DFT results

Compound & Space group & Case & Method & Result \\
\hline
triclinic Ir$_{8}$Te$_{5}$S$_{7}$ & P1 & biaxial ε$_{∥}$ = -1.2%, (001) plane & r2SCAN meta-GGA & longest distance from Te to its first shell of neighbours 2.661 Å; strain normal to the (001) plane 0.770 % \\
monoclinic SnGe$_{5}$Se$_{5}$Te & P2/m & pressure: 3 GPa & r2SCAN meta-GGA & longest distance from Te to its first shell of neighbours 2.877 Å; change in volume -4.585 % \\
monoclinic SnGe$_{4}$Te$_{5}$ & Cm & uniaxially strained by +1% along [100] & GGA-PBEsol & longest distance from Te to its first shell of neighbours 3.240 Å; mean transverse strain -0.207 % \\
monoclinic Sn$_{2}$SeTe & Cm & uniaxially strained by +1% along [100] & r2SCAN+rVV10 & longest distance from Te to its first shell of neighbours 3.368 Å; mean transverse strain -0.118 % \\
monoclinic MoSeTe & Cm & biaxial ε$_{∥}$ = -0.5%, (100) plane & r2SCAN+rVV10 & longest distance from Te to its first shell of neighbours 2.720 Å; strain normal to the (100) plane 0.244 % \\
monoclinic K$_{2}$TeBr$_{4}$I$_{2}$ & C2/m & biaxial ε$_{∥}$ = -2%, (010) plane & HSE06 hybrid DFT & longest distance from Te to its first shell of neighbours 2.925 Å; strain normal to the (010) plane 1.628 % \\
monoclinic SnPb$_{3}$Te$_{4}$ & C2/m & biaxial ε$_{∥}$ = +0.5%, (001) plane & r2SCAN meta-GGA & longest distance from Te to its first shell of neighbours 3.283 Å; strain normal to the (001) plane -0.316 % \\
orthorhombic Hg$_{2}$Zn$_{6}$S$_{6}$TeSe & Imm2 & biaxial ε$_{∥}$ = -0.8%, (001) plane & HSE06 hybrid DFT & longest distance from Te to its first shell of neighbours 2.596 Å; strain normal to the (001) plane 0.989 % \\
monoclinic La$_{4}$GeAsTe$_{2}$ & P2/m & biaxial ε$_{∥}$ = +1%, (010) plane & r2SCAN meta-GGA & longest distance from Te to its first shell of neighbours 3.362 Å; strain normal to the (010) plane -0.696 % \\
orthorhombic Hg$_{2}$MgPb$_{3}$Te$_{6}$ & Cmmm & pressure: 8 GPa & r2SCAN meta-GGA & longest distance from Te to its first shell of neighbours 3.104 Å; change in volume -12.47 % \\
orthorhombic Pb$_{2}$Sn$_{2}$GeSTe$_{4}$ & Imm2 & biaxial ε$_{∥}$ = +1%, (001) plane & r2SCAN meta-GGA & longest distance from Te to its first shell of neighbours 3.478 Å; strain normal to the (001) plane -0.068 % \\
MnP-type ZrTe & - & pressure: 1 GPa & r2SCAN meta-GGA & longest distance from Te to its first shell of neighbours 3.078 Å; change in volume -1.079 % \\